{"formula": "HfO2", "sg": "Pca21", "case": "interstitial H, charge +1, C1 symmetry, atom: the defect's H, with 1 O and 2 Hf as neighbours", "xc": "r2SCAN", "H···O distance to the nearest acceptor that the O–H bond points toward [Å]": 1.97, "R(O···O) to the nearest acceptor faced by the O–H group [Å]": 2.69, "O-H···O angle to the nearest acceptor that the O-H bond points toward [degrees]": 129}
{"formula": "Mg", "sg": "I4/mmm", "case": "r2SCAN structure", "xc": "r2SCAN + Boltzmann transport with a constant mean free path", "remark": "not checked against measurements; in the main functional it relaxed into a higher symmetry; the lattice has imaginary phonons at 295 K in one or more functionals", "[ρ(B) − ρ(0)]/ρ(0) (orbital, B ⊥ J, mean of three axes, Bλ = 100 T nm) [%]": 0.91, "[ρ(B) − ρ(0)]/ρ(0) (orbital, B ⊥ J, mean of three axes, Bλ = 1000 T nm) [%]": 28, "orbital Δρ∥/ρ0 averaged over three axes at Bℓ = 100 T·nm [%]": 0.53, "orbital Δρ∥/ρ0 averaged over three axes at Bℓ = 1000 T·nm [%]": 17}
{"formula": "reaction in water of the NH₂O⁻ anion with the silicon nitride model compound Si(OH)₃-NH₂ to break the Si–N bond", "case": "3 further explicit waters, etchant at 1 mol/L, associative path", "xc": "ωB97M-V/SMD//B3LYP-D4", "remark": "this method missed its lab check", "ΔG(INT3, adduct) vs. separated reactants at 25 °C [kJ/mol]": -14.9, "ΔG‡ of TS4 (Si–N bond scission) measured from the separated reactants at 25 °C [kJ/mol]": -12.2, "Gibbs free energy change from the separated reactants to the product complex at 25 °C [kJ/mol]": -49.5}
{"formula": "isolated neutral N–Pd atom pair", "case": "lowest electronic state found, relative to the separate atoms", "xc": "scalar-relativistic PBE0", "remark": "not checked against measurements", "pair potential V(r) at r = 0.15 Å [eV]": 10553.1, "pair potential V(r) at r = 0.2 Å [eV]": 6185.0, "pair potential V(r) at r = 0.25 Å [eV]": 3868.2, "pair potential V(r) at r = 0.3 Å [eV]": 2523.3, "pair potential V(r) at r = 0.35 Å [eV]": 1716.8, "pair potential V(r) at r = 0.4 Å [eV]": 1215.2}
{"formula": "CoSi", "sg": "P2₁3", "case": "freestanding (100) thin film (t = 1.1 nm), 20 atomic layers, both faces Co/Si-terminated and cut 0.87 Å above the next Co/Si layer, with 5.2 O atoms/nm² adsorbed in an ordered layer on the top face, 300 K, current along the less conductive in-plane <100> axis", "xc": "RPBE on rescaled r2SCAN geometries", "remark": "not checked against measurements; another spin state competes; for the clean film: functionals differ widely on its moments", "ballistic conductance relative to the clean film along the same crystal direction": 0.731}
{"formula": "amorphous Ta2O5 with 4.7 OH per nm², carrying the product of O-H* + Ru(tmm)(CO)3 → O-Ru(CO)3(tmm·H)*", "case": "reaction Ru(CO)3(tmm·H)* + H2 → Ru(CO)2(tmm·H)(H2)* + CO, 1.27 nm² cell, gas at 10 Pa", "xc": "transition-state theory on r2SCAN+rVV10", "remark": "not checked against measurements; a lower path may exist; one patch of a glass that a learned potential made; the slab has a lower form; with estimated vibrations", "log₁₀ of the net reaction rate per surface site (s⁻¹) at 150 °C, side reactions ignored": -9.8, "log₁₀ of the net reaction rate per surface site (s⁻¹) at 250 °C, side reactions ignored": -7.2, "log₁₀ of the net reaction rate per surface site (s⁻¹) at 350 °C, side reactions ignored": -5.5, "log₁₀ of the net reaction rate per surface site (s⁻¹) at 450 °C, side reactions ignored": -4.2}
{"formula": "amorphous In-Ga-Zn-O (In:Ga:Zn = 1:3:2)", "case": "O atom (bonded to 1 Ga and 2 Zn; 3.82 Å from the defect) at an O vacancy holding one H (charge +1; as H on metal; the missing O was bonded to 1 In, 1 Ga and 2 Zn; nearest metals Ga at 1.7 Å, Zn at 2.1 Å, Zn at 2.3 Å, In at 2.8 Å and Ga at 3.5 Å)", "xc": "r2SCAN", "remark": "such values missed their lab check; a learned potential made the glass", "NQCC C_Q for ¹⁷O [MHz]": 5.01, "ηQ": 0.18}
{"formula": "interstitial chlorine in amorphous indium gallium zinc oxide (In:Ga:Zn = 2:1:1)", "case": "at a site where it rests at charge -1 as a chloride ion, with Cl bonded to Zn at 2.34 Å, Zn at 2.37 Å, Ga at 2.69 Å, Fermi level at the conduction band minimum, against ½Cl2", "xc": "HSE06", "remark": "a learned potential made the glass; not checked against measurements; one site in one model", "charged-state formation energy (q = -1) [eV]": -0.40}
{"formula": "amorphous In-Ga-Zn-O (In:Ga:Zn = 3:1:2)", "case": "Zn atom (neighbours O at 1.91, 2.01 and 2.05 Å; H at 1.67 Å; nearest metal Zn at 2.66 Å; 1.67 Å from the defect) at an O vacancy holding one H (charge -1; as H on metal; the missing O was bonded to 2 In and 2 Zn; nearest metals In at 1.3 Å, In at 1.7 Å, In at 2.8 Å, Zn at 3.8 Å and Ga at 3.8 Å)", "xc": "r2SCAN", "remark": "such values missed their lab check; a learned potential made the glass; metals trap two of the electrons, and in HSE06 such forms are almost never as stable as charge +1; the sign means little, as η is near 1", "⁶⁷Zn C_Q [MHz]": -21.6, "ηQ": 0.95}
{"formula": "α-cristobalite SiO₂(101) slab with 4.9 Si-bound CH₃ per nm² of surface", "case": "C atom (in CO; bonded to O, and to C and Si of the surface) of reacted CO (turned into C2H3O (with CH3 from the slab, on Si)), coverage 0.61 per nm²", "xc": "r2SCAN+rVV10", "remark": "other products may be lower", "interatomic distance between bonded C and O atoms [Å]": 1.22, "C–C(surface) bond distance [Å]": 1.51, "d(C–Si_surf) [Å]": 1.91, "height relative to the topmost heavy atom of the surface before adsorption [Å]": -0.4}
{"formula": "reaction of H₂O₂ with Si(GeH₃)₃(SiH₂OH) in water to give H₂O and Si(GeH₃)₃(OSiH₂OH)", "case": "undissociated molecules at 1 mol/L in pure water, no explicit solvent", "xc": "PBE0-D3(BJ)/SMD//B3LYP-D4", "remark": "checked against only a few measurements", "Gibbs free energy of reaction at 25 °C [kJ/mol]": -476.1}
{"formula": "breakup of the free diatomic anion LiH⁻ into Li⁻ and a neutral hydrogen atom", "xc": "ωB97M-V//ωB97X-D3(BJ)", "remark": "not checked against measurements; more diffuse functions might bind the anion more", "D(0 K) [eV]": 2.16}
{"formula": "amorphous Ga-Zn-O with Ga:Zn = 1:2", "case": "Ga atom (bonded to 4 O; 3.93 Å from the defect) at an O vacancy holding two H (charge 0; as two H on metals; the missing O was bonded to 2 Ga and 1 Zn; nearest metals Ga at 1.8 Å, Zn at 2.0 Å, Zn at 2.5 Å, Zn at 2.6 Å and Zn at 3.5 Å)", "xc": "LAK on r2SCAN geometries", "remark": "such values missed their lab check; a learned potential made the glass; includes a lasting rearrangement of the glass", "NQCC C_Q for Ga-71 [MHz]": 14.5}
{"formula": "beta-Si3N4", "sg": "P63/m", "case": "interstitial O, charge +1, spin 1/2, about C1 symmetry, nucleus: Si with 4 N at 1.69 to 1.80 Å, 1.8 Å from the atom with the most spin, the higher in isotropic coupling's size of 2 such", "xc": "HSE06", "remark": "the isotropic part lacks core polarization", "²⁹Si HFC Axx (principal value of smallest magnitude) [MHz]": 18.4, "intermediate-magnitude principal value of the ²⁹Si hyperfine tensor [MHz]": 18.9, "largest-magnitude principal value of the ²⁹Si hyperfine tensor [MHz]": 19.1}
{"formula": "bare TiO₂ anatase (101)", "case": "etch step *TiCl3 + HCl(g) → *TiCl3-Cl + H (on 1 O) (HCl splitting its H-Cl bond; once the site has reacted with 3 HCl), 1.16 nm² cell", "xc": "RPBE//r2SCAN+rVV10", "remark": "not checked against measurements; a higher saddle may lie on the way; a lower path may exist; other bonds change too; the product isn't quite the equation's; the saddle covers only a later part of the step; the saddle covers only part of the step; the saddle may be that of another motion", "reverse barrier [eV]": 0.34}
{"formula": "pre-reactive complex in the gas-phase insertion reaction of MoOCl₄ with SiCl₂ to give MoO(SiCl₃)Cl₃", "case": "singlet", "xc": "PBE0-D3(BJ)//ωB97X-D3(BJ)", "remark": "not checked against measurements", "enthalpy relative to the separated reactants at 298 K [kJ/mol]": -41.7}
{"formula": "surface reaction AlH₃Br* → AlH₃* + Br* on the Al-terminated γ-TiAl(110) surface", "xc": "RPBE//rev-vdW-DF2", "remark": "this method puts whole depositions too far uphill; a bond is so stretched that an adsorbate may be little more than its pieces", "reaction energy with each species adsorbed separately [eV]": 0.59}
{"formula": "TiSi₂", "sg": "Fddd", "case": "vacancies created by randomly removing Ti atoms, 11.9 per 100 lattice sites, or 36% of the Ti sites", "xc": "PBEsol", "minimum interatomic distance r_min for Ti-Ti pairs [Å]": 2.90, "smallest separation between any titanium atom and its nearest silicon neighbour [Å]": 2.45, "minimum interatomic distance r_min for Si-Si pairs [Å]": 2.32}
{"formula": "tetragonal P42/nmc HfO₂ with Sc substituting 12.5% of the cation sites and F substituting 6.25% of the anion sites", "case": "stress-free, one quasi-random Hf28Sc4O60F4 cell", "xc": "r2SCAN", "remark": "not checked against measurements; the tetragonal cell is distorted, and is tetragonal only on average", "shortest pseudocubic lattice parameter [Å]": 5.062, "intermediate pseudo-cubic cell parameter [Å]": 5.092, "pseudocubic long-axis length [Å]": 5.199}
{"formula": "gaseous LiCl", "case": "name: lithium chloride", "xc": "binary-encounter-Bethe (BEB) theory on Hartree-Fock orbitals with an ωB97M-V threshold", "remark": "not checked against measurements", "Maxwellian electron-impact ionization rate coefficient at Te = 2 eV [m³/s]": 3.5e-16, "Maxwellian electron-impact ionization rate coefficient at Te = 3 eV [m³/s]": 2.5e-15, "Maxwellian electron-impact ionization rate coefficient at Te = 5 eV [m³/s]": 1.4e-14, "Maxwellian electron-impact ionization rate coefficient at Te = 10 eV [m³/s]": 5.7e-14}
{"formula": "monolayer of MoS2", "case": "one impact of a neutral 5 eV Cl atom, incident along the normal, on a line that passes 1.44 Å from S at the top and 1.89 Å from S at the top, slab at 0 K, at the moment of the greatest force on the projectile", "xc": "r2SCAN+rVV10 on r2SCAN geometries", "remark": "not checked against measurements; one trajectory, not a mean", "E_pot relative to the resting slab plus the isolated projectile [eV]": 3.53}
{"formula": "the gas-phase reaction Hf(NMe2)(OiPr)3 → Hf(NMe2)(OiPr)2 + OiPr", "xc": "a collision-limit estimate on ωB97M-V//PBE0-D3(BJ)", "remark": "not checked against measurements", "upper limit of log10 k∞ (k∞ in s⁻¹) at 200 °C": -35.2, "upper limit of log10 k∞ (k∞ in s⁻¹) at 300 °C": -25.6, "upper limit of log10 k∞ (k∞ in s⁻¹) at 400 °C": -18.8}
{"formula": "S occupying an interfacial Si site in the coincidence-matched Si-terminated CoSi₂(111)/Ru(0001) heterostructure", "case": "substituting for Si 2.5 Å from the interface plane, one solute atom per 0.86 nm², matched at 7:13 surface cells, rotated by 5.2°, Ru strained by 2% and 2%", "xc": "r2SCAN", "remark": "not checked against measurements; an idealized interface, with no sites tried inside the Ru", "solute segregation energy, referenced to a substitutional site in bulk CoSi₂ (negative values favour segregation) [eV]": 0.27}
{"formula": "the gas-phase reaction SeCl(OiPr) → SeCl + OiPr", "xc": "a collision-limit estimate on PBE0-D3(BJ)", "remark": "not checked against measurements", "upper limit of log10 k∞ (k∞ in s⁻¹) at 200 °C": -6.6, "upper limit of log10 k∞ (k∞ in s⁻¹) at 300 °C": -2.2, "upper limit of log10 k∞ (k∞ in s⁻¹) at 400 °C": 0.8}
{"formula": "pyrrole adsorbed on fluorinated α-Al2O3(0001), with 15.3 bridging F per nm²", "case": "coverage 0.73 per nm², intact", "xc": "RPBE-D3//r2SCAN+rVV10", "remark": "not checked against measurements", "energy of adsorption, negative when adsorption is favorable [eV]": -0.31}
{"formula": "Σ41 (443)[1-10] symmetric tilt grain boundary in CsCl-type RuAl", "xc": "r2SCAN", "distance from the center of the largest interstitial hole to the nearest nucleus [Å]": 2.10}
{"formula": "Ru(cymene)(tmm) adsorbed on Ru(0001) precovered with 5.0 H per nm²", "case": "1.59 nm² cell, cymene: p-cymene, tmm: trimethylenemethane", "xc": "RPBE//rev-vdW-DF2", "remark": "the same calculation in rev-vdW-DF2 missed its lab check on clean surfaces; the search may have missed a lower arrangement of the layer", "Ead (negative = bound) [eV]": 1.22, "coverage-induced change in adsorption energy from the clean surface (positive if weaker) [eV]": 0.19}
{"formula": "Mo(NH₂)F₅* decomposition to Mo(NH)F₅* + H* over Mo/N-terminated β-Mo₂N(001)", "xc": "RPBE//rev-vdW-DF2", "remark": "this method puts whole depositions too far uphill", "reaction energy with each species adsorbed separately [eV]": 0.05}
{"formula": "Cs adatom on free-standing graphene with a divacancy having 4 edge C atoms substituted by O", "case": "where it lands", "xc": "r2SCAN+rVV10", "atoms-in-molecules (AIM) charge on Cs [e]": 0.93, "minimum Cs–O distance [Å]": 2.96}
{"formula": "gas-phase reaction CuCp(vtms) → CuCp + SiMe3(vinyl)", "case": "vtms: vinyltrimethylsilane", "xc": "a collision-limit estimate on CCSD(T)//PBE0-D3(BJ)", "remark": "not checked against measurements", "upper limit of log10 k∞ (k∞ in s⁻¹) at 200 °C": -4.4, "upper limit of log10 k∞ (k∞ in s⁻¹) at 300 °C": -0.3, "upper limit of log10 k∞ (k∞ in s⁻¹) at 400 °C": 2.5}
{"formula": "elementary step SiCl₂* → SiCl* + Cl* on CO-covered Rh(111) with 7.9 preadsorbed CO per nm²", "case": "1.01 nm² cell", "xc": "harmonic transition-state theory on optB88-vdW//rev-vdW-DF2", "remark": "the same calculation in rev-vdW-DF2 missed its lab check on clean surfaces' barriers; any barrier to entering the layer is left out", "log₁₀ of the reaction probability per gas-surface collision at 300 °C, without blocking by the layer": 0.0}
{"formula": "amorphous In-Zn oxide (In:Zn = 1:2)", "case": "O atom (bonded to 2 In and 2 Zn; 3.00 Å from the defect) at an O vacancy (charge +2; the missing O was bonded to 3 In and 1 Zn; nearest metals In at 2.3 Å, Zn at 2.5 Å, In at 2.7 Å, In at 3.2 Å and In at 3.3 Å)", "xc": "r2SCAN", "remark": "such values missed their lab check; a learned potential made the glass", "NQCC C_Q for ¹⁷O [MHz]": 2.78, "ηQ": 0.80}